Task: estimate the rev-vdW-DF2//r2SCAN+rVV10 result for MoCl5 adsorbed on a full inhibitor layer of HCOOH (bound by HCOOH → CHO2* + ½ H2; 5.6 per nm²) on pristine (100) surface of TiN (lateral cell area: 1.78 nm²) (remark: not checked against measurements; the adsorbed precursor is ionized, so this holds only at about one per cell).
Answer: non-dissociative adsorption energy (negative if bound) -1.12 eV

Task: estimate the optB88-vdW//r2SCAN+rVV10 result for aniline adsorbed on clean rhodium (111) surface (lateral cell area: 0.99 nm²) (remark: not checked against measurements; its electronic state is in doubt; r2SCAN+rVV10's magnetism here may be an artefact).
Answer: non-dissociative adsorption energy (negative if bound) -2.62 eV

Q: What does r2SCAN+rVV10 give for dichlorobis(cyclopentadienyl)hafnium adsorbed on Si(100)-2×1:H, with a single H on every dimer atom (lateral cell area: 1.18 nm²) (remark: not checked against measurements)?
A: The non-dissociative adsorption energy (negative if bound) is -0.55 eV.

Task: estimate the r2SCAN+rVV10 result for bis(tert-butylimido)bis(dimethylamido)molybdenum adsorbed on a full inhibitor layer of (dimethylamino)trimethylsilane (bound by SiMe3(NMe2) + H* → SiC3H9* + C2H7N; 2.7 per nm²) on amorphous Al2O3 surface with an OH density of 7.2 nm⁻² (lateral cell area: 1.11 nm²) (remark: not checked against measurements; crowded by its periodic images; one patch of a glass that a learned potential made; the slab has a lower form).
Answer: non-dissociative adsorption energy (negative if bound) -0.89 eV

Task: estimate the r2SCAN+rVV10 result for Hf(NO3)4 adsorbed on a full inhibitor layer of (dimethylamino)trimethylsilane (bound by SiMe3(NMe2) → SiC5H14N* + ½ H2; 1.9 per nm²) on clean ruthenium (0001) surface (lateral cell area: 1.57 nm²) (remark: not checked against measurements; it binds more strongly between the inhibitors; the adsorbed precursor is ionized, so this holds only at about one per cell).
Answer: non-dissociative adsorption energy (negative if bound) -0.57 eV

Task: estimate the r2SCAN+rVV10 result for bis(ethylcyclopentadienyl)ruthenium adsorbed on a full inhibitor layer of butanal (bound by butanal → C4H7O* + ½ H2; 6.1 per nm²) on clean cobalt (0001) surface (lateral cell area: 1.47 nm²) (remark: not checked against measurements).
Answer: non-dissociative adsorption energy (negative if bound) -0.51 eV

Task: estimate the rev-vdW-DF2//r2SCAN+rVV10 result for H2 adsorbed on methylated amorphous SiO2 (a model of SiOCH), with 2.8 Si-CH3 and 1.4 OH per nm², carrying the product of O-H* + Ru(cymene)(chd) → O-Ru(cymene)(chd·H)* (lateral cell area: 1.45 nm²) (remark: not checked against measurements; one patch of a glass that a learned potential made; the slab may have a lower form).
Answer: non-dissociative adsorption energy (negative if bound) -0.08 eV

Task: estimate the optB88-vdW//r2SCAN+rVV10 result for trimethoxy(phenyl)silane adsorbed on clean copper (111) surface (lateral cell area: 1.48 nm²) (remark: not checked against measurements).
Answer: non-dissociative adsorption energy (negative if bound) -0.89 eV

Q: What does HSE06-D3(BJ)//r2SCAN+rVV10 give for H2 adsorbed on AlN(0001) with θ(NH2) = 0.75 and θ(NH3) = 0.25 on top-layer Al, holding the chemisorbed fragment from N-H* + MoOCl4 → N-MoOCl3* + HCl (lateral cell area: 1.00 nm²) (remark: not checked against measurements; the polar slab has an unscreened field; the precursor's own reaction is doubtful; the reference surface relaxed to a lower form)?
A: The non-dissociative adsorption energy (negative if bound) is -0.09 eV.

Q: What does rev-vdW-DF2//r2SCAN+rVV10 give for H2 adsorbed on a full inhibitor layer of benzenethiol (bound by PhSH → C6H5* + S* + ½ H2; 2.0 per nm²) on clean molybdenum (110) surface (lateral cell area: 1.54 nm²) (remark: r2SCAN+rVV10 missed its lab check on layers' densities and losses)?
A: The non-dissociative adsorption energy (negative if bound) is -0.08 eV.

Task: estimate the optB88-vdW//r2SCAN+rVV10 result for MoF6 adsorbed on a full inhibitor layer of 3-hexyne (bound by hexyne → C6H9* + ½ H2; 3.4 per nm²), less one molecule per cell, on clean tungsten (110) surface (lateral cell area: 1.48 nm²) (remark: not checked against measurements).
Answer: non-dissociative adsorption energy (negative if bound) -2.95 eV

Q: What does rev-vdW-DF2//r2SCAN+rVV10 give for bis(cyclopentadienyl)dimethylhafnium adsorbed on a full inhibitor layer of (dimethylamino)trimethylsilane (bound by SiMe3(NMe2) + H* → SiC3H9* + C2H7N; 2.5 per nm²), less one molecule per cell, on amorphous HfO2 surface with an OH density of 6.7 nm⁻² (lateral cell area: 1.19 nm²) (remark: not checked against measurements; one patch of a glass that a learned potential made)?
A: The non-dissociative adsorption energy (negative if bound) is -0.87 eV.

Task: estimate the rev-vdW-DF2//r2SCAN+rVV10 result for 1-octanethiol adsorbed on amorphous Si3N4 with 4.3 NH2 and 4.3 NH per nm² (2.33 nm² cell) (remark: not checked against measurements; one patch of a glass that a learned potential made; the slab has a lower form).
Answer: non-dissociative adsorption energy (negative if bound) -0.96 eV

Task: estimate the rev-vdW-DF2//r2SCAN+rVV10 result for HfCl4 adsorbed on a full inhibitor layer of butanethiol (bound by BuSH + OH* → C4H9S* + H2O; 3.1 per nm²), less one molecule per cell, on amorphous Ta2O5 surface with an OH density of 4.7 nm⁻² (lateral cell area: 1.27 nm²) (remark: not checked against measurements; includes a rearrangement of the surface; one patch of a glass that a learned potential made; the slab has a lower form).
Answer: non-dissociative adsorption energy (negative if bound) -1.57 eV

Task: estimate the r2SCAN+rVV10 result for MoO2Cl2 adsorbed on a full inhibitor layer of (dimethylamino)trimethylsilane (bound by SiMe3(NMe2) + H* → SiC3H9* + C2H7N; 3.4 per nm²), less one molecule per cell, on amorphous TiO2 surface with an OH density of 4.1 nm⁻² (lateral cell area: 1.46 nm²) (remark: not checked against measurements; one patch of a glass that a learned potential made).
Answer: non-dissociative adsorption energy (negative if bound) -0.84 eV

Task: estimate the r2SCAN+rVV10 result for H2 adsorbed on Cu2O(100) with 5.6 bridging OH/nm² (model of native copper oxide) (lateral cell area: 1.43 nm²) (remark: not checked against measurements).
Answer: non-dissociative adsorption energy (negative if bound) -0.09 eV